First-principles data

SOGGA run on AuBi2Te in R-3m, (11-20) surface plane, 8.3 Å thick film finished: surface energy = 0.60 J/m^2
r2SCAN run on AgCu3 in Imma, (1 1 0) surface plane, 7.9 Å thick film finished: surface energy = 1.52 J/m^2
r2SCAN run on WIr5Al4 in P4/mmm, (101) surface, 11.4 Å film finished: surface energy = 2.90 J/m^2
LDA run on BaCaZn in C2/m, (0 1 0) surface plane, 8.9 Å thick film (remark: doubtful: it includes the strain energy of another functional's geometry) finished: surface energy = 0.82 J/m^2
PBEsol run on In4NP3 in P3m1, (11-20) surface plane, 10.0 Å thick film finished: surface energy = 0.45 J/m^2
HSE12 run on Y2IrNi in Amm2, (010) surface, 11.6 Å film (remark: doubtful: it includes the strain energy of another functional's geometry) finished: surface energy = 1.43 J/m^2
LDA (VWN) run on MoPt in P4/mmm, (101) surface, 6.8 Å film (remark: doubtful: it includes the strain energy of another functional's geometry) finished: surface energy = 2.67 J/m^2
PET-OMat-S+D3(BJ) (machine-learned potential) run on Rb2Se5 in C2/m, (0 1 0) surface plane, 21.2 Å thick film finished: surface energy = 0.39 J/m^2
WC run on CaBSi in P-6m2, (11-20) surface plane, 10.6 Å thick film (remark: doubtful: it includes the strain energy of another functional's geometry) finished: surface energy = 1.60 J/m^2
r2SCAN run on EuHg in Pm-3m, (1 1 0) surface plane, 5.4 Å thick film finished: surface energy = 0.66 J/m^2
r2SCAN run on Y2CuSe in Cmcm, (100) surface, 7.7 Å film finished: surface energy = 1.27 J/m^2
HISS run on In3Se in R-3m, (10-10) surface plane, 4.5 Å thick film (remark: doubtful: it includes the strain energy of another functional's geometry) finished: surface energy = 0.34 J/m^2
PBEsol run on CdSnHg2Se4 in Pmn21, (1 1 0) surface plane, 11.4 Å thick film finished: surface energy = 0.10 J/m^2
PET-MAD-S 1.6 (machine-learned potential) run on Rb4HfTe4 in I-42m, (1 1 0) surface plane, 10.5 Å thick film finished: surface energy = 0.25 J/m^2
r2SCAN run on Ru4Pt3 in I4/mmm, (1 1 0) surface plane, 3.8 Å thick film finished: surface energy = 2.70 J/m^2
GAM run on YCrO4 in I41/amd, (1 1 0) surface plane, 10.0 Å thick film (remark: doubtful: it includes the strain energy of another functional's geometry) finished: surface energy = 0.66 J/m^2
r2SCAN+SOC run on SrSn2Te3 in C2/m, (0 1 0) surface plane, 6.8 Å thick film finished: surface energy = 0.57 J/m^2
PBEsol run on NbFe2In in Fm-3m, (110) surface, 8.6 Å film finished: surface energy = 2.19 J/m^2
PET-OMAD-S (machine-learned potential) run on Cd3SSeTe in P63mc, (10-10) surface plane, 7.5 Å thick film finished: surface energy = 0.24 J/m^2
r2SCAN run on Ca2MgRh3 in P63/mmc, (10-10) surface plane, 9.5 Å thick film finished: surface energy = 1.26 J/m^2
r2SCAN+rVV10 run on NbNiSn in F-43m, (1 1 0) surface plane, 6.3 Å thick film finished: surface energy = 1.80 J/m^2
PET-OMAD-S (machine-learned potential) run on PtSn2 in P21/c, (0 1 0) surface plane, 13.1 Å thick film finished: surface energy = 0.87 J/m^2
HSE06 run on Ag3PTe4 in Pmn21, (1 0 0) surface plane, 8.7 Å thick film finished: surface energy = 0.15 J/m^2
BEEF-vdW run on Ti6CSb2 in Fm-3m, (101) surface, 14.3 Å film (remark: doubtful: it includes the strain energy of another functional's geometry) finished: surface energy = 1.41 J/m^2
HSE06 run on Co2PtNi3Al6 in P2/m, (1 0 0) surface plane, 12.2 Å thick film (remark: doubtful: it includes the strain energy of another functional's geometry) finished: surface energy = 1.86 J/m^2
SOGGA run on Hf3Zr2C2N3 in I4mm, (110) surface, 9.1 Å film (remark: doubtful: it includes the strain energy of another functional's geometry) finished: surface energy = 1.81 J/m^2
WC run on ZrRhAu in I4mm, (110) surface, 12.1 Å film (remark: doubtful: it includes the strain energy of another functional's geometry) finished: surface energy = 1.70 J/m^2
MACE-MPA-0 (machine-learned potential) run on Pt3Ni4 in Immm, (010) surface, 8.9 Å film finished: surface energy = 2.19 J/m^2
r2SCAN run on NaMn3O6 in C2/m, (100) surface, 9.4 Å film (remark: doubtful: it includes the strain energy of another functional's geometry) finished: surface energy = 0.98 J/m^2
HISS+SOC run on IrRhIn2 in Fm-3m, (110) surface, 6.8 Å film (remark: doubtful: it includes the strain energy of another functional's geometry) finished: surface energy = 1.42 J/m^2
PET-OMat-S (machine-learned potential) run on CaZn2AlSi in Imm2, (0 1 0) surface plane, 12.3 Å thick film finished: surface energy = 0.86 J/m^2
r2SCAN+SOC run on HfTaNb in I4mm, (1 0 0) surface plane, 6.7 Å thick film (remark: doubtful: it includes the strain energy of another functional's geometry) finished: surface energy = 2.27 J/m^2